crystal & symmetry & system & theory & remark & result \\
\hline
Pd8PI & P-4 & - & PET-MAD-S 1.6 (machine-learned potential) & without LO-TO splitting & top optical phonon 321 cm⁻¹ \\
monoclinic SnSi₂O₆ & C2, monoclinic & +1.2% equibiaxial strain in (100) & revPBE+D3(BJ) & - & computed band gap 3.4 eV \\
rhombohedral La₂NiZnO₆ & R3̄, rhombohedral & - & GGA-PBE & - & volume 12 Å³ per atom \\
orthorhombic Sn₃ZnO₄ & Fmm2, orthorhombic & - & B3LYP & - & computed band gap 2.4 eV \\